First-principles data

GeAsSe (space group Pnna, No. 52), ε_biax = -3% in the (001) plane | rVV10 | lowest optical phonon at the zone centre (negative if imaginary) 23.27 cm⁻¹
Ag₂CuPS₄ (space group I4̄, No. 82) | DFT (r2SCAN) | lowest optical phonon at the zone centre (negative if imaginary) 17.13 cm⁻¹ | mean lattice thermal conductivity at 300 K 0.494 W/(m K) | lattice thermal conductivity across the c axis at 300 K 0.552 W/(m K) | mean lattice thermal conductivity at 300 K with a single isotope of each element 0.494 W/(m K)
K₂ZrH₆ (space group P6̄2m, No. 189) | hybrid DFT (HSE06) | lowest optical phonon at the zone centre (negative if imaginary) 78.54 cm⁻¹
NiSi2 (space group Fm-3m), +2.25% biaxial strain in the (110) plane, other dimensions held | DFT (r2SCAN) | lowest optical phonon at the zone centre (negative if imaginary) 279.5 cm⁻¹
infinite-layer BaCuO₂ | DFT (r2SCAN) | lowest optical phonon at the zone centre (negative if imaginary) 138.9 cm⁻¹
K₅H₄Cl (space group Immm, No. 71) | SevenNet-0 (machine-learned potential) | lowest optical phonon at the zone centre (negative if imaginary) 59.03 cm⁻¹
Sr2CaGaN3 (space group P4/mmm), +1.8% shear strain between [110] and [001] | DFT (r2SCAN) (remark: doubtful) | lowest optical phonon at the zone centre (negative if imaginary) 47.10 cm⁻¹
CsK₂F₃ (space group P3̄m1, No. 164) | DFT (r2SCAN) | lowest optical phonon at the zone centre (negative if imaginary) 60.88 cm⁻¹ | mean electronic relative permittivity 2.091 | long-wavelength refractive index (mean over directions) 1.446 | birefringence (extraordinary less ordinary index) -0.014